r2SCAN + spin-orbit coupling predicts that hole carriers in AsO2 (arsenic dioxide) (No. 62) has a 900 K Seebeck coefficient when doped to 1e+18 carriers per cubic centimeter of 832 μV/K, a 900 K Seebeck coefficient when doped to 1e+19 carriers per cubic centimeter of 633 μV/K, a 900 K Seebeck coefficient when doped to 1e+20 carriers per cubic centimeter of 435 μV/K and a 900 K Seebeck coefficient when doped to 1e+21 carriers per cubic centimeter of 237 μV/K. HSE06 + spin-orbit coupling predicts that hole carriers in orthorhombic barium disilicide (No. 62) has a 900 K Seebeck coefficient when doped to 1e+18 carriers per cubic centimeter of 651 μV/K, a 900 K Seebeck coefficient when doped to 1e+19 carriers per cubic centimeter of 465 μV/K, a 900 K Seebeck coefficient when doped to 1e+20 carriers per cubic centimeter of 273 μV/K and a 900 K Seebeck coefficient when doped to 1e+21 carriers per cubic centimeter of 106 μV/K. r2SCAN + spin-orbit coupling gives mobile electrons in Li8PbO6 (octalithium plumbate) (No. 148) a 900 K Seebeck coefficient when doped to 1e+18 carriers per cubic centimeter of -603 μV/K, a 900 K Seebeck coefficient when doped to 1e+19 carriers per cubic centimeter of -405 μV/K, a 900 K Seebeck coefficient when doped to 1e+20 carriers per cubic centimeter of -216 μV/K and a 900 K Seebeck coefficient when doped to 1e+21 carriers per cubic centimeter of -70 μV/K. HSE06 + spin-orbit coupling gives holes in tolovkite (IrSbS) (P213) a 900 K Seebeck coefficient when doped to 1e+18 carriers per cubic centimeter of 696 μV/K, a 900 K Seebeck coefficient when doped to 1e+19 carriers per cubic centimeter of 498 μV/K, a 900 K Seebeck coefficient when doped to 1e+20 carriers per cubic centimeter of 303 μV/K and a 900 K Seebeck coefficient when doped to 1e+21 carriers per cubic centimeter of 129 μV/K. HSE06 + spin-orbit coupling gives hole carriers in barium yttrium gallium sulfide (Ba2YGaS5) (No. 2) a 900 K Seebeck coefficient when doped to 1e+18 carriers per cubic centimeter of 683 μV/K, a 900 K Seebeck coefficient when doped to 1e+19 carriers per cubic centimeter of 485 μV/K, a 900 K Seebeck coefficient when doped to 1e+20 carriers per cubic centimeter of 292 μV/K and a 900 K Seebeck coefficient when doped to 1e+21 carriers per cubic centimeter of 125 μV/K. HSE06 + spin-orbit coupling gives electrons in Cs2Se3 (Cmc21) a 900 K Seebeck coefficient when doped to 1e+18 carriers per cubic centimeter of -602 μV/K, a 900 K Seebeck coefficient when doped to 1e+19 carriers per cubic centimeter of -404 μV/K, a 900 K Seebeck coefficient when doped to 1e+20 carriers per cubic centimeter of -213 μV/K and a 900 K Seebeck coefficient when doped to 1e+21 carriers per cubic centimeter of -57 μV/K. HSE06 + spin-orbit coupling gives holes in K2PbP4O12 (I-4) a 900 K Seebeck coefficient when doped to 1e+18 carriers per cubic centimeter of 702 μV/K, a 900 K Seebeck coefficient when doped to 1e+19 carriers per cubic centimeter of 504 μV/K, a 900 K Seebeck coefficient when doped to 1e+20 carriers per cubic centimeter of 308 μV/K and a 900 K Seebeck coefficient when doped to 1e+21 carriers per cubic centimeter of 126 μV/K. HSE06 + spin-orbit coupling gives hole carriers in Ba2Bi2O2S3 (No. 12) a 900 K Seebeck coefficient when doped to 1e+18 carriers per cubic centimeter of 673 μV/K, a 900 K Seebeck coefficient when doped to 1e+19 carriers per cubic centimeter of 475 μV/K, a 900 K Seebeck coefficient when doped to 1e+20 carriers per cubic centimeter of 283 μV/K and a 900 K Seebeck coefficient when doped to 1e+21 carriers per cubic centimeter of 113 μV/K.